Computed values

amorphous HfO2/amorphous In3GaZn2O8 heterostructure, Zn atom (bonded to 3 O at 1.84 to 2.07 Å and 1 N at 1.92 Å; bonded to the added N; 1.9 Å into the amorphous In3GaZn2O8 from the interface) at N on O's site with added H (charge +3; spin moment 1 μB; 1.8 Å into the amorphous In3GaZn2O8 from the interface) in a stack by PBEsol ΔSCF on HSE06 geometries (remark: atoms' shifts narrowly missed their lab check; one small model of the interface; includes a wider rearrangement of the stack; atoms move off their sites; a lower structure may be missing) -> initial-state part of the Zn 2p shift (relative to the same atom without the defect) 0.85 eV, final-state (screening) part of the Zn 2p shift (relative to the same atom without the defect) -0.45 eV
amorphous HfO2 with 6.7 F per nm², reaction HfBr2* + 2 F* → Hf vacancy + HfF2Br2(g) at a top Hf atom (originally bonded to 5 F and 1 O), 1.19 nm² cell by RPBE//r²SCAN+rVV10 (remark: not checked against measurements; a state may be metastable; one patch of a glass that a learned potential made; the surface is metastable, as it has a lower form) -> desorption energy of the etch product 1.12 eV
dissociative (e,2e) ionization of gas-phase Ge(SiH3)3 to SiH3⁺ and neutral Ge(SiH3)2 by ωB97M-V//ωB97X-D3(BJ) (remark: not checked against measurements) -> thermochemical threshold energy at 0 K 10.28 eV
4H-carborundum, F–Ga defect pair (F_C–Ga_Si), 4H polytype, charge +2, C1 symmetry, atom: the defect's F, with 2 Si as neighbours by r2SCAN meta-GGA -> bond angle Si-F-Si 120 degrees